Simulation summary

We ran DFT (PBEsol) on MnBeGeSiAs4 (I-4, tetragonal) (remark: without LO-TO splitting) and found that its highest-frequency Γ mode without LO–TO splitting is 491 cm⁻¹.
We ran DFT (PBEsol) on SbAlPAs (P-4m2, tetragonal) and found that its lowest optical-branch frequency at the BZ center (negative for an imaginary mode) is -82.10 cm⁻¹.
When PbCd2ZnSe4 (Pm, monoclinic) (under biaxial strain of -2.4% in the (001) plane) is calculated with DFT (PBEsol), the strain energy is 5.783 meV per atom and the mean in-plane stress σ∥ (positive = tensile) is -1.466 GPa.
When Ta2WB6 (R-3m, rhombohedral) is calculated with N12, the N(E) within ~0.4 eV of EF is 0.387 states/eV per atom and the max. Γ phonon freq. (computed cell) is 784.5 cm⁻¹.
When B2CSe (I-42d, tetragonal) (cell parameters taken from B2CS) is calculated with DD-r2SCANH, the calculated E_gap is 1.67 eV.
We ran PET-OMat-S (machine-learned potential) on BaLiSi (P63/mmc) (remark: doubtful: it relaxed to a cell whose proportions differ from the given one's by over 8%) and found that its Voigt–Reuss–Hill shear modulus is 10.83 GPa, its modulus of elasticity (Hill average) is 28.70 GPa, its elastic stiffness c11 is 46.91 GPa, its elastic stiffness c12 is 19.08 GPa, its elastic stiffness c13 is 23.18 GPa and its elastic stiffness c33 is 27.98 GPa.
We ran MACE-MPA-0 (machine-learned potential) on Nb3Co2Cu (P-3m1, trigonal) (+1% [11-20] uniaxial strain) and found that its strain energy is 0.655 meV per atom and its uniaxial stress σ (positive in tension) is 1.475 GPa.
When Rh2IrSb (I4/mmm) is calculated with HSE06 hybrid DFT, the calculated E_gap is 0.00 eV.
We ran PET-OMAD-S (machine-learned potential) on Zn2HgBiI3 (Pm, monoclinic) (remark: doubtful: it relaxed to a cell whose proportions differ from the given one's by over 8%; without LO-TO splitting) and found that its highest-frequency Γ mode without LO–TO splitting is 199 cm⁻¹.
We ran r2SCAN meta-GGA on ordered Cs0.2Rb0.8F (C2/m, monoclinic) and found that its V/N is 23.3 Å3/atom.
When SrTaNO2 (P4mm, tetragonal) is calculated with SevenNet-l3i5 (machine-learned potential) (remark: without LO-TO splitting), the highest-frequency Γ mode without LO–TO splitting is 698 cm⁻¹.
We ran HSE06 hybrid DFT on In4AlN4As (Imm2) and found that its E_f is -0.05 eV per atom.
When Nb4CSb2P (P-3m1, trigonal) is calculated with DFT (PBEsol), the N(E) within ~0.2 eV of EF is 0.544 states/eV per atom, the Voigt–Reuss–Hill shear modulus is 75.31 GPa, the modulus of elasticity (Hill average) is 195.7 GPa, the elastic stiffness c11 is 234.7 GPa, the elastic stiffness c12 is 105.7 GPa and the elastic stiffness c13 is 136.0 GPa.
When W3MoAl2C2 (P3m1, trigonal) is calculated with DFT (PBEsol), the elastic stiffness c33 is 374.3 GPa, the elastic stiffness c44 is 145.1 GPa, the Poisson's ratio (Hill) is 0.274, the longitudinal acoustic velocity (polycrystalline average) is 5.682 km s⁻¹, the aggregate shear-wave velocity VS is 3.170 km s⁻¹ and the Debye temperature ΘD from the average sound velocity is 446.3 K.
We ran r2SCAN meta-GGA on AlB2-type CaSi2 (at a pressure of 2.5 GPa) and found that its lowest optical-branch frequency at the BZ center (negative for an imaginary mode) is -32.64 cm⁻¹.
When TiNbMoZn (P4mm, tetragonal) (-3% [001] uniaxial strain) is calculated with DFT (PBEsol) (remark: without LO-TO splitting), the highest-frequency Γ mode without LO–TO splitting is 290 cm⁻¹.